## B₁₂Si₂Sm₃ (151) surface [Cmmm]
r²SCAN results
work function: 3.8 eV